Simulation summary

Co-Pt-Ni-Al compound Co₂PtNiAl₂ [P4mm, no. 99], (110)-oriented surface, 3.9 Å thick film / PBEsol+SOC / near-Fermi-level density of states (DOS, window half-width ≈ 0.2 eV) 1.202 states/eV per atom / maximum atom-resolved spin moment 1.437 Bohr magnetons / largest magnitude of the atomic orbital moment μL 0.110 Bohr magnetons
platinum(311) surface, 4.7 Å thick film / HSE12s (remark: doubtful: it includes the strain energy of another functional's geometry) / surface energy γ 1.83 J m⁻²; vs measured: Pt (Fm-3m): mean surface energy 2.28 J/m² (polycrystal)
CdSe [P42/mnm], (110) surface, 7.9 Å film / HSE06 hybrid DFT / CBM depth below vacuum 4.15 eV; vs measured: CdSe (P63mc): electron affinity 4.95 eV (approximate value)
ScW2Al4 [I4/mmm], Sn substituting for Al, 1 in 16 / DFT (PBEsol) / ΔE_sub 0.83 eV
TiMnSb (titanium manganese antimonide) [P4/nmm, no. 129], (001)-oriented surface, 12.1 Å thick film / r2SCAN meta-GGA / electron work function 3.52 eV
KBiSTe(11-20) surface [R3m, no. 160], 4.3 Å thick film / GW (G0W0@r2SCAN) / calculated smallest direct gap 4.107 eV
Rh-Ni compound Rh₃Ni [I4/mmm, no. 139] / PET-OMat-S (machine-learned potential) / average volume per atom 13.3 A^3/atom
Mg-Au-Bi compound Mg₄Au₃Bi [R-3m, no. 166] / MACE-MPA-0 (machine-learned potential) / formation energy -0.45 eV per atom
MgZn2S2Se [Cm], Ca substituting for Mg, 1 in 6 / DD-RSH-CAM / calculated largest eigenvalue gap in the neighborhood of the Fermi level 3.891 eV / calculated ε(lowest unoccupied) − ε(highest occupied) 3.891 eV
Ta-Fe compound Ta₃Fe [Pm-3n, no. 223] / r2SCAN-L / near-Fermi-level density of states (DOS, window half-width ≈ 0.4 eV) 0.739 states/eV per atom
Ti₅P₃ (titanium phosphide) [P6₃/mcm, no. 193], vanadium dopant on a titanium site (5-fold site), 1 out of 20 / r2SCAN+SOC / near-Fermi-level density of states (DOS, window half-width ≈ 0.4 eV) 0.784 states/eV per atom
AgCuS [Cmcm], Mg substituting for Cu, 12.5% Mg / DFT (PBEsol) / unit cell dimension a 3.889 Å / lattice constant b 6.865 Å / cell length c 8.164 Å / mean distance between the dopant and its 3 nearest neighbours 2.375 Å / relative change in volume per atom 3.059 %
Sr₅AgO₆ (strontium silver oxide) [C2/m, no. 12] / r2SCAN meta-GGA / unit cell dimension a 6.349 Å / lattice constant b 10.63 Å / cell length c 6.345 Å
CsAcS₂ (cesium actinium sulfide) [R-3m, no. 166], (11-20)-oriented surface, 6.6 Å thick film / DFT (PBEsol) / calculated electronic band gap 1.74 eV
CaThBr₆ (calcium thorium bromide) [Pmma, no. 51], freestanding sheet, 2-layer / r2SCAN+D3(BJ) (remark: doubtful: the cell may not be fully relaxed) / avg. NN distance rNN 2.973 Å / distance between the outermost atomic planes 22.18 Å / average spacing between neighboring layers 12.15 Å
2H-niobium(IV) sulfide, fluorine dopant on a sulfur site, 1 out of 16 / optB88-vdW (remark: doubtful: the cells may differ in a second way, such as a distortion that only some of them made, so their differences needn't come from the stated change) / near-Fermi-level density of states (DOS, window half-width ≈ 0.4 eV) 0.621 states/eV per atom